DFT results

rhombohedral Al2O3 (R-3c), corundum-type, under pure shear stress along [1-100] on (0001) / DFT (r2SCAN) / smallest aluminum–oxygen separation at maximum stress between atoms that were neighbours at zero strain: 1.81 Å / longest Al-O distance at maximum stress among pairs that are neighbours in the undeformed lattice: 2.32 Å
gaseous AlO(OH), name: hydroxooxoaluminium / ωB97X-D3(BJ) / min. Al-O distance (centre to ligand): 1.594 Å / longest centre–ligand distance r_max(Al–O): 1.667 Å / O–Al–O interatomic angle: 178 degrees